{"compound": "rhombohedral AlBN₂", "space_group": "R3m, no. 160", "system": "(11-20)-oriented surface, 5.7 Å film", "method": "DFT-LDA", "calculated E_gap [eV]": 2.7}
{"compound": "cubic diamond (C)", "system": "(110)-oriented surface, 18.9 Å film, hydrogen-capped", "expt.": "bulk C (diamond, Fd-3m): band gap = 5.5 eV (298 K)", "method": "DFT (PBEsol)", "calculated E_gap [eV]": 2.0}